Simulation summary

compound	case	functional	remark	average high-frequency dielectric constant ε∞
t-phase Hf0.5Zr0.5O2 (space group P42/nmc) with 18.8 cation% Sn	relaxed lattice parameters and positions (zero stress), one Hf13Zr13Sn6O64 SQS, no configurational averaging	r2SCAN+rVV10	not checked against measurements	4.80
monoclinic (P21/c) ZrO2 with Dy on 18.8% of the cation sites and compensating vacancies on 4.69% of the O sites	stress-free, one quasi-random Zr26Dy6O61 cell	r2SCAN+rVV10	not checked against measurements	4.65
tetragonal (P42/nmc) HfO2 with Gd on 6.25% of the cation sites, Sc on 6.25% of the cation sites and compensating vacancies on 3.12% of the O sites	stress-free, one quasi-random Hf28Gd2Sc2O62 cell	DFT-r2SCAN	not checked against measurements; the tetragonal cell is distorted, and is tetragonal only on average	4.65
Al,Ga-codoped m-Hf0.5Zr0.5O2 (P21/c), 3.12% Al and 3.12% Ga per cation site, compensating V_O on 1.56% of O sites	relaxed lattice parameters and positions (zero stress), one Hf15Zr15AlGaO63 SQS, no configurational averaging	DFT-PBEsol	not checked against measurements	5.03
beryllium-doped tetragonal ZrO2 (space group P42/nmc) with Be on 3.12% of its cation sites and compensating vacancies on 1.56% of its O sites	epitaxial constraint: polar phase (001), biaxial strain 0%, orientation of lowest energy for this phase, 1 SQS, Zr31BeO63	DFT-PBEsol	not checked against measurements; the tetragonal cell is distorted, and is tetragonal only on average	5.42
polar orthorhombic Hf0.5Zr0.5O2 whose cation sites are 6.25% La and 3.12% Si, with 1.56% of the O sites vacant to compensate	relaxed lattice parameters and positions (zero stress), one Zr15Hf14La2SiO63 SQS, no configurational averaging	DFT-HSE06	not checked against measurements	4.44
Pca2₁ HfO2 with 9.38% Be on cation sites, compensated by vacancies on 4.69% of O sites	relaxed lattice parameters and positions (zero stress), one Hf29Be3O61 SQS, no configurational averaging	DFT (LDA)	not checked against measurements; the polar phase is strongly distorted; a more distorted form of the stress-free polar phase is lower	4.91
tetragonal (P42/nmc) HfO2 with Ti on 6.25% of the cation sites	clamped to the polar phase's (111) plane at -3% biaxial strain, in its own lowest orientation, one quasi-random Hf30Ti2O64 cell	DFT (LDA)	not checked against measurements; the tetragonal cell is distorted, and is tetragonal only on average	5.13